DFT results

Formula  System  Theory  Remark  Result
Cu substituting for Si at the Σ5 (310)[001] symmetric tilt grain boundary in diamond-cubic Si  most stable site, charge 0, one solute atom per 0.94 nm²  DFT-r2SCAN  -  shortest Cu-Si distance from the solute 2.30 Å; Bader charge of the Cu solute -0.35 e; Hirshfeld magnetic moment of the Cu solute 0.16 μB; Voronoi volume of the Cu solute 20.2 Å³
Cu substituting for Co at the coincidence interface of Si-terminated CoSi2(111) with Ti(0001)  most stable site, one solute atom per 0.86 nm², matched at 7:12 surface cells, rotated by 10.9°, Ti strained by -2.2% and -2.2%  DFT-r2SCAN  an idealized interface, with no sites tried inside the Ti; the partner has distorted; the host has moments that may be an artifact; the interface was relaxed in a higher electronic state  shortest Cu-Si distance from the solute 2.29 Å; shortest Cu-Ti distance from the solute 2.65 Å; Bader charge of the Cu solute -0.78 e; Hirshfeld magnetic moment of the Cu solute 0.01 μB; Voronoi volume of the Cu solute 12.2 Å³